Calculated properties

Q: What does r2SCAN give for CaAl2Si2O8 (P-1)?
A: The field gradient Vzz (Ca) is 5.13 ×10²¹ V/m², the field gradient's asymmetry (Ca) is 0.15, the quadrupole coupling size (Ca) is 5.06 MHz and the highest NQR line (Ca) is 1.08 MHz.

Q: What does r2SCAN give for trigonal CdPdLi (No. 156)?
A: The field gradient Vzz (Li) is 0.12 ×10²¹ V/m², the field gradient's asymmetry (Li) is 0.00, the quadrupole coupling size (Li) is 0.113 MHz, the highest NQR line (Li) is 0.056 MHz, the field gradient Vzz (Pd) is -7.90 ×10²¹ V/m² and the field gradient's asymmetry (Pd) is 0.00.